Simulation summary

Cd4S2SeTe [P3m1], -3% uniaxial strain along [0001] / MACE-MPA-0 (machine-learned potential) / energy relative to the unstrained structure 4.367 meV per atom / axial stress under uniaxial loading (tensile positive) -1.510 GPa
ordered Si₀.₅Sn₀.₅ [F4̄3m], (111) biaxial strain, ε = +0.75% / GFN1-xTB (tight binding) / energy relative to the unstrained structure 0.971 meV per atom / average in-plane stress (tensile positive) 0.790 GPa
Al2 Ga3 N4 P1 [R3m], uniaxial strain ∥ [0001]: +2.4% / PET-OMAD-S (machine-learned potential) / energy relative to the unstrained structure 6.297 meV per atom / axial stress under uniaxial loading (tensile positive) 6.702 GPa
V5MnFe4 [P4/mmm], +3% biaxial strain in the (001) plane, other dimensions held / CHGNet 0.3.0 (machine-learned potential) / energy relative to the unstrained structure 28.95 meV per atom / average in-plane stress (tensile positive) 10.92 GPa
B6 Bi3 P1 Sb2 [P3m1], ε = +2.4% along [11̄00], all other strain components zero / SevenNet-0 (machine-learned potential) / energy relative to the unstrained structure 5.158 meV per atom / axial stress under uniaxial loading (tensile positive) 3.650 GPa
ordered Hg₀.₄Zn₀.₆Te [I4̄m2], (001) biaxial strain, ε = -3% / SevenNet-l3i5 (machine-learned potential) / energy relative to the unstrained structure 7.726 meV per atom / average in-plane stress (tensile positive) -1.289 GPa
Ge2 Pd5 Sr1 [Immm], +3.6% biaxial strain parallel to (001), zero out-of-plane strain / PET-OMat-S (machine-learned potential) / energy relative to the unstrained structure 31.06 meV per atom / average in-plane stress (tensile positive) 6.888 GPa
Al2 Ga3 In1 N6 [R3], (112̄0) biaxial strain, ε = -1% / PET-OMat-S (machine-learned potential) / energy relative to the unstrained structure 2.546 meV per atom / average in-plane stress (tensile positive) -3.459 GPa
Be1 Cd1 Se3 Zn1 [Imm2], uniaxial strain ∥ [010]: -1.2% / DFT-LDA / energy relative to the unstrained structure 0.841 meV per atom / axial stress under uniaxial loading (tensile positive) -0.969 GPa
B2 Ir3 [Imma], uniaxial strain ∥ [001]: -1% / MACE-MPA-0 (machine-learned potential) / energy relative to the unstrained structure 1.256 meV per atom / axial stress under uniaxial loading (tensile positive) -3.336 GPa
Al2 Cu1 Ni1 [Imm2], (001) biaxial strain, ε = +3% / PET-OMat-S (machine-learned potential) / energy relative to the unstrained structure 17.41 meV per atom / average in-plane stress (tensile positive) 6.748 GPa
Au1 Cu1 Zn2 [Pmmn], (001) biaxial strain, ε = -1.6% / PET-OMat-S (machine-learned potential) / energy relative to the unstrained structure 2.583 meV per atom / average in-plane stress (tensile positive) -1.766 GPa
stannite copper cadmium germanium selenide, (001) biaxial strain, ε = -1% / DFT (r2SCAN) / energy relative to the unstrained structure 1.136 meV per atom / average in-plane stress (tensile positive) -0.745 GPa
ordered Cd₀.₂₅Hg₀.₇₅S [R3m], uniaxial strain ∥ [112̄0]: +1.2% / GAM / energy relative to the unstrained structure 0.436 meV per atom / axial stress under uniaxial loading (tensile positive) 0.521 GPa
Hf1 Se2 Te2 Zr1 [P2/m], uniaxial strain ∥ [100]: -1.5% / r2SCAN+rVV10+SOC / energy relative to the unstrained structure 0.705 meV per atom / axial stress under uniaxial loading (tensile positive) -0.533 GPa
Co1 Pd2 [Immm], (001) biaxial strain, ε = +2.25% / MEAM (force field) / energy relative to the unstrained structure 19.33 meV per atom / average in-plane stress (tensile positive) 9.841 GPa
Ge6 S2 Se3 Te1 [P1], (001) biaxial strain, ε = -2% / DFT (PBEsol) / energy relative to the unstrained structure 7.284 meV per atom / average in-plane stress (tensile positive) -2.646 GPa
Au1 Rb1 Te2 Zn1 [Cmme], (010) biaxial strain, ε = +1.2% / CHGNet 0.3.0 (machine-learned potential) / energy relative to the unstrained structure 0.610 meV per atom / average in-plane stress (tensile positive) 0.208 GPa
beta-dimolybdenum nitride, +1.2% [110]/[001] shear strain / MACE-MPA-0 (machine-learned potential) / energy relative to the unstrained structure 0.273 meV per atom / shear component of the stress tensor 0.602 GPa
Ga2 S2 Te1 [I4₁md], uniaxial strain ∥ [100]: -0.5% / hybrid DFT (HSE06) (remark: doubtful: the cell may not be fully relaxed) / energy relative to the unstrained structure 0.169 meV per atom / axial stress under uniaxial loading (tensile positive) -0.345 GPa
Ga5 Ir1 Zr1 [P4/mmm], (001) biaxial strain, ε = -2% / DFT (r2SCAN) (remark: doubtful) / energy relative to the unstrained structure 8.684 meV per atom
Ca2SnO4 [Pbam], +1.5% biaxial strain in the (010) plane / rigid-ion Morse (force field) / energy relative to the unstrained structure 3.918 meV per atom / average in-plane stress (tensile positive) 3.137 GPa
Al1 Ir1 Mg1 Rh1 [F4̄3m], (001) biaxial strain, ε = +3% / PET-OMat-S (machine-learned potential) / energy relative to the unstrained structure 23.82 meV per atom / average in-plane stress (tensile positive) 8.793 GPa
ordered Sn₀.₈Ge₀.₂Te [I4/mmm], ε = +3% along [001], all other strain components zero / DFT (r2SCAN) / energy relative to the unstrained structure 9.098 meV per atom / axial stress under uniaxial loading (tensile positive) 2.796 GPa